According to r2SCAN+rVV10, the reaction 1/2 Br2(g) → Br(surface) on initially bare Si0.5Ge0.5(100), with buckled dimers (p(2×2)), after adsorbing 4.9 Br per nm² (1.23 nm² cell) (remark: this method missed its lab check on metals; one random arrangement of the alloy) has a mean energy change of the reaction on going from zero to this coverage of -2.21 eV and an average reaction energy from 3.3 per nm² to this coverage of -2.12 eV.
According to HSE06//r2SCAN+rVV10, the reaction H(surface) + 1/2 I2(g) → I(surface) + 1/2 H2(g) on Si(100)-(2×1), with one H on each dimer atom, after replacing 5.1 H per nm² by I (1.18 nm² cell) (remark: r2SCAN+rVV10 missed its lab check on metals) has a mean energy change of the reaction on going from zero to this coverage of -0.70 eV.
At the HSE06//r2SCAN+rVV10 level, the reaction NH2(surface) + 1/2 Cl2(g) → Cl(surface) + 1/2 N2(g) + H2(g) on rearranged form of α-cristobalite SiO2(101) with NH2, after replacing 0.6 NH2 per nm² by Cl (1.63 nm² cell) (remark: not checked against measurements; the surface is metastable, as it has a lower form) shows a mean energy change of the reaction on going from zero to this coverage of -0.13 eV.
According to rev-vdW-DF2//r2SCAN+rVV10, the reaction 1/2 Br2(g) → Br(surface) on Br-covered Cu(110) at a coverage of 8.4 Br atoms/nm², starting from the clean surface (0.72 nm² cell) (remark: r2SCAN+rVV10 missed its lab check) has a mean energy change of the reaction on going from zero to this coverage of -1.77 eV and an average reaction energy from 5.6 per nm² to this coverage of -1.20 eV.
According to RPBE//r2SCAN+rVV10, the reaction H(g) → H(surface) on 4H-SiC(0001), with one H on each top Si atom, after adsorbing 6.1 H per nm² (0.98 nm² cell) (remark: r2SCAN+rVV10 missed its lab check on metals; a rebuilt layer, which a real surface needn't reach; on the hexagonally stacked one of this polytype's two terraces) has a mean energy change of the reaction on going from zero to this coverage of -2.03 eV.
At the RPBE//r2SCAN+rVV10 level, the reaction 1/2 Br2(g) → Br(surface) on originally adsorbate-free Ge(100) with buckled dimer rows in p(2×2) order, with 12.5 Br nm⁻² added by adsorption (1.28 nm² cell) (remark: r2SCAN+rVV10 missed its lab check on metals; a rebuilt layer, which a real surface needn't reach) shows a mean energy change of the reaction on going from zero to this coverage of -0.95 eV and an average reaction energy from 9.4 per nm² to this coverage of -0.63 eV.
According to RPBE//r2SCAN+rVV10, the reaction I(g) → I(surface) on bare NiAl(110) following iodine adsorption, 4.3 × 10¹⁴ cm⁻² I added (0.92 nm² cell) (remark: r2SCAN+rVV10 missed its lab check) has a mean energy change of the reaction on going from zero to this coverage of -2.09 eV.
At the rev-vdW-DF2//r2SCAN+rVV10 level, the reaction O(surface) + 1/2 S2(g) → S(surface) + 1/2 O2(g) on surface obtained from bare amorphous HfO$_{2}$ by removing 5.0 O per nm² and filling the vacated sites with S (1.20 nm² cell) (remark: not checked against measurements; a rebuilt layer, which a real surface needn't reach; one patch of a glass that a learned potential made) shows a mean energy change of the reaction on going from zero to this coverage of 1.84 eV.
At the rev-vdW-DF2//r2SCAN+rVV10 level, the reaction HCl(g) → Cl(surface) + 1/2 H2(g) on bare RuAl(110) following chlorine adsorption, 8.0 × 10¹⁴ cm⁻² Cl added (1.00 nm² cell) (remark: r2SCAN+rVV10 missed its lab check; r2SCAN+rVV10's magnetism here may be an artefact) shows a mean energy change of the reaction on going from zero to this coverage of -1.33 eV.
At the r2SCAN+rVV10 level, the reaction O(surface) + 2 HF(g) → 2 F(surface) + H2O(g) on initially unmodified, bare monoclinic ZrO$_{2}$($\bar{1}$11) in which 5.3 O per square nanometre have each given way to 2 F (1.33 nm² cell) (remark: not checked against measurements) shows a mean energy change of the reaction on going from zero to this coverage of -2.06 eV and an average reaction energy from 3.0 per nm² to this coverage of -1.66 eV.
At the r2SCAN+rVV10 level, the reaction O(surface) + 2 HCl(g) → 2 Cl(surface) + H2O(g) on Al$_{2}$O$_{3}$ (amorphous, initially bare) after 2-for-1 substitution of Cl for O at 7.2 O sites per square nanometer (1.11 nm² cell) (remark: not checked against measurements; a rebuilt layer, which a real surface needn't reach; one patch of a glass that a learned potential made) shows a mean energy change of the reaction on going from zero to this coverage of -0.62 eV and an average reaction energy from 5.4 per nm² to this coverage of -0.03 eV.
At the RPBE//r2SCAN+rVV10 level, the reaction Cl(g) → Cl(surface) on bare InP(110) following chlorine adsorption, 1.4 × 10¹⁴ cm⁻² Cl added (1.47 nm² cell) (remark: r2SCAN+rVV10 missed its lab check on metals) shows a mean energy change of the reaction on going from zero to this coverage of -2.60 eV.
According to r2SCAN+rVV10, the reaction HF(g) → HF(surface, split or whole) on HF adsorbed at 3.4 nm⁻² on fluorinated bixbyite In$_{2}$O$_{3}$(111) bearing 3.4 bridge-bonded F per nm² (1.78 nm² cell) (remark: not checked against measurements; a rebuilt layer, which a real surface needn't reach) has a mean energy change of the reaction on going from zero to this coverage of -1.41 eV and an average reaction energy from 2.3 per nm² to this coverage of -1.39 eV.
According to HSE06//r2SCAN+rVV10, the reaction O(surface) + 2 HF(g) → 2 F(surface) + H2O(g) on initially bare rutile TiO2(110), after replacing 2.6 O per nm² by 2 F each (1.15 nm² cell) (remark: not checked against measurements; sensitive to the slab's thickness) has a mean energy change of the reaction on going from zero to this coverage of -1.59 eV and an average reaction energy from 1.7 per nm² to this coverage of -1.28 eV.
At the r2SCAN+rVV10 level, the reaction O(surface) + Cl2(g) → 2 Cl(surface) + 1/2 O2(g) on initially bare MgO(100), after replacing 5.7 O per nm² by 2 Cl each (1.41 nm² cell) (remark: not checked against measurements; a rebuilt layer, which a real surface needn't reach) shows a mean energy change of the reaction on going from zero to this coverage of -0.54 eV.
At the RPBE//r2SCAN+rVV10 level, the reaction 1/2 O2(g) → O(surface) on monolayer MoS$_{2}$ with 11.5 O per nm² adsorbed (1.40 nm² cell) (remark: not checked against measurements; a rebuilt layer, which a real surface needn't reach) shows a mean energy change of the reaction on going from zero to this coverage of -0.92 eV and an average reaction energy from 8.6 per nm² to this coverage of -0.95 eV.